DFT results

LDA predicts that a (110)-oriented surface of Cd2 S1 Se1 (P4/mmm, tetragonal) (10.9 Å film) has an average distance from each atom to its closest neighbor of 2.667 Å, a distance between the top and bottom atomic planes of the slab of 8.670 Å and a shortest interatomic contact of 2.579 Å. GGA-PBE gives a (010)-oriented surface of O6 Pb2 Sn1 Ti1 (Amm2, orthorhombic) (16.0 Å film) an average distance from each atom to its closest neighbor of 2.039 Å, a distance between the top and bottom atomic planes of the slab of 15.85 Å and a shortest interatomic contact of 1.763 Å. GGA-PBEsol predicts that HfO2 (P42/nmc) has a unit-cell edge length a of 3.552 Å and a c-axis lattice parameter of 5.130 Å. HSE06@PBE gives Ga substituting for Pb in PbF2 (Immm) (under +1.6% of biaxial strain in the (110) plane, 1 in 8) (remark: doubtful) a M_tot per cell of 1 μ_B. MACE-MPA-0 (machine-learned potential) gives the point defect Bᵢ (q = 0) in NaCl-type HfC (32-atom cell, Hf-rich) an energy of formation of 2.48 eV. GGA-PBE gives a (110)-oriented surface of Hf2 N3 Ti1 (I4/mmm, tetragonal) (6.7 Å film) an average distance from each atom to its closest neighbor of 2.148 Å, a distance between the top and bottom atomic planes of the slab of 4.625 Å and a shortest interatomic contact of 2.011 Å. r²SCAN gives CrB-type TaB (remark: doubtful: it includes the strain energy of another functional's geometry) a formation enthalpy of -0.86 eV per atom. r²SCAN gives the point defect Va_Ni (q = 0) (site 2 of 3) in Co1 Fe3 Ni8 (Cmmm, orthorhombic) (24-atom cell) a density of states N(E) averaged over approximately EF ± 0.4 eV of 0.553 states/eV per atom, a spin polarization ratio near the Fermi energy of -48.97 %, a M_tot per cell of 32.29 μ_B and a highest spin moment of any atom of 3.208 μ_B. SCAN predicts that hollandite KIr₄O₈ (I4/m, tetragonal) (remark: doubtful) has a density of states N(E) averaged over approximately EF ± 0.4 eV of 0.532 states/eV per atom. GGA-PBEsol predicts that a (100)-oriented surface of Ir1 Sb1 Te1 (Pca2₁, orthorhombic) (12.8 Å film) has an electron affinity (EA) of 4.65 eV. r²SCAN gives a (101)-oriented surface of Ba1 Cl4 Sr1 (P4/mmm, tetragonal) (16.3 Å film) (remark: doubtful: it includes the strain energy of another functional's geometry) an E_surf of 0.18 J m⁻². GGA-PBEsol predicts that the point defect Ti_Zr (6-fold site) in eta-Zr₄Ru₂N (1 in 16) has a ΔE_sub of -0.37 eV. LAK predicts that rokühnite (H₄FeO₂Cl₂) has a highest spin moment of any atom of 3.666 μ_B. GGA-PBEsol predicts that a (010)-oriented surface of Al2 Cu1 (Cmcm, orthorhombic) (11.7 Å film) has an average distance from each atom to its closest neighbor of 2.625 Å, a distance between the top and bottom atomic planes of the slab of 10.14 Å and a shortest interatomic contact of 2.533 Å. GGA-PBE predicts that a (100)-oriented surface of Al4 Cu1 Ru1 (I422, tetragonal) (6.0 Å film) has an average distance from each atom to its closest neighbor of 2.511 Å, a distance between the top and bottom atomic planes of the slab of 4.738 Å and a shortest interatomic contact of 2.493 Å. PBE+D3(BJ) predicts that a (112̄0)-oriented surface of Hg1 S4 Zn3 (P3m1, trigonal) (5.8 Å film) has an electron affinity (EA) of 3.87 eV.